First-principles data

When In2SnTe4 (I-4) is calculated with r²SCAN+rVV10 (remark: elastically unstable), the stiffness coefficient c16 is -0.4 GPa.